Calculated properties

beta-Si₃N₄ (space group P6₃/m), boron substitutional on silicon
functional: r2SCAN meta-GGA
closest boron–nitrogen distance, charge state 0: 1.59 Å
B displacement from the ideal lattice site, charge state 0: 0.09 Å

InAl₇N₈ (space group Cm), boron substitutional on indium, atomically ordered alloy
functional: DD-RSH-CAM
closest boron–nitrogen distance, charge state +2: 1.50 Å
B displacement from the ideal lattice site, charge state +2: 0.39 Å
closest boron–nitrogen distance, charge state 0: 1.66 Å
B displacement from the ideal lattice site, charge state 0: 0.03 Å

ScAl₇N₈ (space group Cm), boron substitutional on aluminum, ordered-alloy cell, site 4b, N coordination number 4, mean interatomic distance to these N atoms 1.89 Å
functional: r2SCAN meta-GGA
closest boron–nitrogen distance, charge state -1: 1.53 Å
B displacement from the ideal lattice site, charge state -1: 0.76 Å